Computed values

PBEsol, with HSE06's band energies run on CuSi2P3 (Cc) finished: electron momentum relaxation time = 95 fs, electron mobility along the highest-mobility axis (full matrix elements) = 850 cm²/Vs, n-type Seebeck coefficient magnitude predicted by that model for 10¹⁸ carriers/cm³ = 380 μV K⁻¹, HSE06 electron DOS effective mass = 0.65 m0, n-type weighted mobility μn(md*/m0)^(3/2) = 230 cm²/Vs
PBEsol, with HSE06's band energies run on rhombohedral BiLuO3 (R3c) (remark: not converged) finished: electron momentum relaxation time = 12 fs, electron mobility along the highest-mobility axis (full matrix elements) = 21 cm²/Vs, ab-plane electron mobility μe for tetragonal, trigonal or hexagonal symmetry = 21 cm²/Vs, μe along c = 21 cm²/Vs
PBEsol, with HSE06's band energies run on rhombohedral SnSe2 (R-3m) finished: electron momentum relaxation time = 26 fs, electron mobility along the highest-mobility axis (full matrix elements) = 150 cm²/Vs, n-type Seebeck coefficient magnitude predicted by that model for 10¹⁸ carriers/cm³ = 420 μV K⁻¹, HSE06 electron DOS effective mass = 0.74 m0, basal-plane electron mobility = 150 cm²/Vs, n-type weighted mobility μn(md*/m0)^(3/2) = 87 cm²/Vs
PBEsol, with HSE06's band energies run on tetragonal Ga2SiTe (I-42d) finished: electron momentum relaxation time = 50 fs, electron mobility along the highest-mobility axis (full matrix elements) = 330 cm²/Vs, n-type Seebeck coefficient magnitude predicted by that model for 10¹⁸ carriers/cm³ = 490 μV K⁻¹, HSE06 electron DOS effective mass = 1.10 m0, ab-plane electron mobility μe for tetragonal, trigonal or hexagonal symmetry = 330 cm²/Vs, n-type weighted mobility μn(md*/m0)^(3/2) = 320 cm²/Vs
PBEsol, with HSE06's band energies run on HgBeTe2 (I-42d) finished: electron momentum relaxation time = 58 fs, electron mobility along the highest-mobility axis (full matrix elements) = 600 cm²/Vs, n-type Seebeck coefficient magnitude predicted by that model for 10¹⁸ carriers/cm³ = 270 μV K⁻¹, HSE06 electron DOS effective mass = 0.18 m0, ab-plane electron mobility μe for tetragonal, trigonal or hexagonal symmetry = 600 cm²/Vs, n-type weighted mobility μn(md*/m0)^(3/2) = 41 cm²/Vs
PBEsol, with HSE06's band energies run on ZnAlSbTe (R3m) (remark: not converged) finished: electron momentum relaxation time = 110 fs, electron mobility along the highest-mobility axis (full matrix elements) = 1100 cm²/Vs, ab-plane electron mobility μe for tetragonal, trigonal or hexagonal symmetry = 1100 cm²/Vs, n-type weighted mobility μn(md*/m0)^(3/2) = 76 cm²/Vs, electron mobility along the c axis of a tetragonal, trigonal or hexagonal crystal = 1100 cm²/Vs
PBEsol, with HSE06's band energies run on Be2Ge2As3P (C2) finished: electron momentum relaxation time = 110 fs, electron mobility along the highest-mobility axis (full matrix elements) = 600 cm²/Vs, n-type Seebeck coefficient magnitude predicted by that model for 10¹⁸ carriers/cm³ = 360 μV K⁻¹, HSE06 electron DOS effective mass = 0.52 m0, acoustic-phonon contribution to the hole resistivity, to the nearest 5% = 15 %, hole transport lifetime τtr = 160 fs
PBEsol, with HSE06's band energies run on trigonal NbLiO3 finished: electron momentum relaxation time = 6 fs, n-type Seebeck coefficient magnitude predicted by that model for 10¹⁸ carriers/cm³ = 670 μV K⁻¹, HSE06 electron DOS effective mass = 5.92 m0, ab-plane electron mobility μe for tetragonal, trigonal or hexagonal symmetry = 5 cm²/Vs, n-type weighted mobility μn(md*/m0)^(3/2) = 90 cm²/Vs